First-principles data

NbW₃Se₈ [Pmm2, orthorhombic]
functional: LDA
average DOS within approximately ±0.4 eV of the Fermi level: 0.258 states/eV per atom

Ta₂W₃Ge₂Si₈ [Fmm2, orthorhombic], gallium incorporated on the germanium sublattice (Ga_Ge), 16.7% Ga
functional: PBEsol
average DOS within approximately ±0.4 eV of the Fermi level: 0.256 states/eV per atom

CoPtSi2 [Pmc21], Cu substituting for Co, 1 in 8
functional: PBE
average DOS within approximately ±0.4 eV of the Fermi level: 0.270 states/eV per atom

TaNbCN [P6₃mc, hexagonal], neutral niobium vacancy (V_Nb), under -0.8% of biaxial strain in the (0001) plane, 32-atom cell
functional: PBE
remark: doubtful: the average over energy may be far from the value at the Fermi level itself, and can even change the other way
average DOS within approximately ±0.4 eV of the Fermi level: 0.271 states/eV per atom